DFT results

## neutral loss of GeH3 on electron ionization of gaseous Si(GeH3)F3 (products: SiF3⁺ + GeH3 + 2 e⁻)
B2GP-PLYP-D3(BJ)//ωB97X-D3(BJ) results
remark: not checked against measurements
thermochemical threshold Eth(0 K): 12.50 eV